Simulation summary

Q: What does vdW-DF2 give for Fe2CoNiGe8 (Immm) (remark: doubtful: it includes the strain energy of another functional's geometry)?
A: The energy of mixing from FeCoGe4 and FeNiGe4 in the Cmmm structure is -2.945 meV/atom.